Computed values

Formula & Space group & Functional & Remark & Energy of mixing from Sn2Si3 and C2Si3 in the Cm structure [meV/atom] \\
\hline
monoclinic C1 Si3 Sn1 & Cm & HSE06 & doubtful: the cell and its end members may not have kept one structure & -10.80 \\